dissociation of adsorbed MoO2Br into adsorbed MoO2 and Br on Mo(110); harmonic transition-state theory on rev-vdW-DF2 (remark: this method missed its lab check on barriers; an earlier saddle may be higher); 200 °C forward rate constant, log10(k/s⁻¹) 9.2; 300 °C forward rate constant, log10(k/s⁻¹) 9.8; 400 °C forward rate constant, log10(k/s⁻¹) 10.2; log10 of the reverse rate coefficient in s⁻¹ per surface site at 300 °C, for unit coverages of the reacting species 5.3
dissociation of adsorbed CH2CHCCH into adsorbed CHCHCCH and H on Ru(10-11); harmonic transition-state theory on RPBE//rev-vdW-DF2; 200 °C forward rate constant, log10(k/s⁻¹) 10.5; 300 °C forward rate constant, log10(k/s⁻¹) 11.0; 400 °C forward rate constant, log10(k/s⁻¹) 11.3; log10 of the reverse rate coefficient in s⁻¹ per surface site at 300 °C, for unit coverages of the reacting species 7.2; log10 of the fraction of gas-phase collisions with the surface that lead to reaction at 300 °C 0.0